DFT results

We ran MACE-MPA-0 (machine-learned potential) on tetragonal Zr4IrCu3 [P4/mmm] and found that its lowest optical phonon at the zone centre (negative if imaginary) is -46.38 cm⁻¹.
When rhombohedral ScBiAl2O6 [R32] is calculated with PBE, the volume is 10.4 Å³/atom.